First-principles data

[DFT (r2SCAN)] monoclinic MgSc5Se6(010) surface [C2/m], 5.7-Å-thick slab: surface energy = 0.96 J/m2
[DFT (r2SCAN)] rhombohedral Ta6V7(10-11) surface [R-3m], 4.3-Å-thick slab: density of states within about 0.2 eV of the Fermi level = 1.469 states/eV per atom
[hybrid DFT (HSE06)] hexagonal SnGe5 [P6_3mc], Al replacing Ge (site 3 of 5), 1 of 40 replaced: theoretical gap between filled and empty levels = 0.000 eV
[HISS] tetragonal Sc5Ru4Rh(110) surface [P4/mmm], 9.0-Å-thick slab (remark: doubtful: it includes the strain energy of another functional's geometry): surface energy = 2.12 J/m2
[DFT-PBEsol] Ge7S2SeTe4 [Cm], Sb substituting for Te (site 4 of 4), 1 in 12 (remark: doubtful: the cells may differ in a second way, such as a distortion that only some of them made, so their differences needn't come from the stated change): lattice constant a = 6.917 Å, lattice constant b = 4.012 Å, lattice constant c = 23.63 Å, change in volume per atom = -1.294 %
[SevenNet-l3i5 (machine-learned potential)] Sr2CoAuN [P4/mmm], Ag substituting for Au, 1 in 6: substitution energy = 0.85 eV
[vdW-DF3-opt1] triclinic Sr3Sn12P2Se13 [P1], closely spaced impurity pair (remark: doubtful: it includes the strain energy of another functional's geometry): interaction energy of the pair (negative for attraction) = -0.126 eV
[HSEsol] orthorhombic ZrPtGe(001) surface [Pnma], 7.7-Å-thick slab (remark: doubtful: it includes the strain energy of another functional's geometry): surface energy = 2.57 J/m2
[N12-SX] triclinic potassium tribromide(001) surface [P-1], 14.0-Å-thick slab: ionization energy = 6.84 eV
[PET-MAD-S 1.6 (machine-learned potential)] tetragonal Ba5Mg [P4/mmm]: elastic constant C44 = 8.45 GPa, Poisson's ratio (Hill average) = 0.191, longitudinal speed of sound in a polycrystal = 2.240 km/s, transverse speed of sound in a polycrystal = 1.385 km/s, elastic Debye temperature = 117.9 K
[DFT-PBEsol] monoclinic calcium metavanadate [C2/m], Ga replacing vanadium, 1 of 6 replaced (remark: doubtful): net spin moment of the cell = 2 μB, largest spin moment on one atom = 0.991 μB
[SevenNet-0 (machine-learned potential)] orthorhombic KNOF2 [Pnma] (remark: doubtful: it relaxed to a cell whose proportions differ from the given one's by over 8%): volume = 17.6 Å³/atom